Computed values

[HSE06 hybrid DFT] SrTaF7 (P2_1/m), lithium replacing strontium (remark: further charges may be stable): charge-state transition level (+1/-1) referenced to the VBM = 1.43 eV, charge-state transition level (+1/-1) under the CBM = 6.41 eV
[r2SCAN+rVV10 with HSE06 band edges] AgGaTe2 (I-42d), fluorine replacing tellurium: charge-state transition level (+1/-1) referenced to the VBM = 0.60 eV, charge-state transition level (+1/-1) under the CBM = 0.65 eV
[r2SCAN with HSE06 band edges] grossular garnet Ca3Al2Si3O12, interstitial hydrogen: charge-state transition level (+1/-1) referenced to the VBM = 4.66 eV, charge-state transition level (+1/-1) under the CBM = 2.41 eV
[HSE06 hybrid DFT] MgGeN2 (I-42d), gadolinium replacing magnesium (remark: 4f levels left out): charge-state transition level (+1/0) referenced to the VBM = 3.91 eV, donor ionization energy (+1/0) = 0.05 eV
[HSE06 hybrid DFT] Cu2HgGeSeS3 (Cm), lithium replacing mercury: acceptor ionization energy (0/-1) = 0.04 eV, charge-state transition level (0/-1) under the CBM = 0.90 eV
[HSE06 hybrid DFT] MgZnSe2 (Pmc2_1), vanadium replacing magnesium: charge-state transition level (+1/0) referenced to the VBM = 1.52 eV, donor ionization energy (+1/0) = 1.48 eV
[HSE06 hybrid DFT] zinc-blende GaP (F-43m), Mg on Ga's site next to O on P's site: acceptor ionization energy (0/-1) = 1.68 eV, charge-state transition level (0/-1) under the CBM = 0.56 eV, charge-state transition level (-1/-2) referenced to the VBM = 1.84 eV, charge-state transition level (-1/-2) under the CBM = 0.39 eV
[DD-RSH-CAM] chalcopyrite AgAlSe2, silver self-interstitial: charge-state transition level (+1/0) referenced to the VBM = 2.88 eV, donor ionization energy (+1/0) = 0.03 eV
[HSE06 hybrid DFT] CaAgScS3 (P21/m), Li on Ca's site: acceptor ionization energy (0/-1) = 0.02 eV, charge-state transition level (0/-1) under the CBM = 1.54 eV
[r2SCAN+rVV10 with HSE06 band edges] BaAgTeF (P4/nmm), N on Te's site (remark: further charges may be stable): acceptor ionization energy (0/-1) = 0.82 eV, charge-state transition level (0/-1) under the CBM = 1.70 eV
[DD-RSH-CAM] ZnBeGe2N4 (I-4), lithium replacing zinc (remark: further charges may be stable): acceptor ionization energy (0/-1) = 0.98 eV, charge-state transition level (0/-1) under the CBM = 3.38 eV
[r2SCAN with HSE06 band edges] MoN2 (P63/mmc), Mo vacancy (remark: further charges may be stable): charge-state transition level (-1/-2) referenced to the VBM = 0.82 eV, charge-state transition level (-1/-2) under the CBM = 0.76 eV, charge-state transition level (-2/-3) referenced to the VBM = 1.15 eV, charge-state transition level (-2/-3) under the CBM = 0.43 eV, charge-state transition level (-3/-4) referenced to the VBM = 1.46 eV, charge-state transition level (-3/-4) under the CBM = 0.12 eV